Calculated properties

| Crystal | Symmetry | Method | Result |
|---|---|---|---|
| NbRhTe₅ | Cmcm | r²SCAN+rVV10 | interband contribution to ε_2 at 3 eV 13; interband contribution to ε_2 at 5 eV 7.0 |
| CsSmMo₂O₈ | P3̄m1 | r²SCAN | atomic volume 22.0 Å³ per atom |